Computed values

r2SCAN run on Y2RhPd (Pmc21) finished: number of 4d electrons per yttrium atom in filled states = 1.9, EF-referenced center of mass of the occupied Y 4d partial DOS = -2.30 eV, number of 4d electrons per rhodium atom in filled states = 8.5, EF-referenced center of mass of the occupied Rh 4d partial DOS = -2.18 eV, number of 4d electrons per palladium atom in filled states = 9.3, EF-referenced center of mass of the occupied Pd 4d partial DOS = -3.49 eV